{"formula": "the reaction Ru(dmpd)2* → Ru(CH3C(CH2)CHC(CH2)CH2)(dmpd)* + H* on Ru(10-15) precovered with 11.8 H per nm²", "case": "1.69 nm² cell, dmpd: 2,4-dimethylpentadienyl", "xc": "RPBE//rev-vdW-DF2", "remark": "it binds differently on the clean surface", "ΔETS relative to the clean surface (gas-phase reference for both) [eV]": 2.85}
{"formula": "the reaction NH3* → NH2* + H* on Mo(110) precovered with 2.3 (EtCp) per nm²", "case": "1.75 nm² cell", "xc": "rev-vdW-DF2", "remark": "this method missed its lab check on clean surfaces' barriers; the clean surface's cell may differ in width", "ΔETS relative to the clean surface (gas-phase reference for both) [eV]": 0.38}
{"formula": "the reaction RhCl(PF3)2* → RhCl(PF3)* + PF3* on Rh(111) precovered with 11.4 Al per nm²", "case": "1.57 nm² cell", "xc": "r²SCAN+rVV10//rev-vdW-DF2", "remark": "the same calculation in rev-vdW-DF2 missed its lab check on clean surfaces' barriers; the surface itself rearranges; counts from the reactant's rearranged layer; the top may be too high, as its layer is in a higher form than the reactant's; the search may have missed a lower arrangement of the layer; the slab's lower magnetic state isn't used; the clean surface's value is doubtful", "ΔETS relative to the clean surface (gas-phase reference for both) [eV]": 0.01}
{"formula": "reaction Ir(C2H4)2(acac)* → Ir(C2H4)2* + acac* on Ir(111) precovered with 2.5 acac per nm²", "case": "1.61 nm² cell, acac: acetylacetonate", "xc": "rev-vdW-DF2", "remark": "this method missed its lab check on clean surfaces' barriers; the barrier may be far too high, as the path may not begin at the reactant's lowest pose; it binds differently on the clean surface", "ΔETS relative to the clean surface (gas-phase reference for both) [eV]": 2.60}